O/Pt(111) at +1% strain by the mean of r²SCAN and BEEF-vdW -> adsorption energy E_ads of the O added between 1/2 and 1 ML 0.42 eV, energy of interchanging the first and second layers of the O-covered surface 0.00 eV atom⁻¹
+2%-strained Pt(1 ML)/Pd(111) surface with adsorbed oxygen by HSE06 (VASP, free layers: 2, k points: 12, layers: 4) -> adsorption energy E_ads of the O added between 1/2 and 1 ML 0.65 eV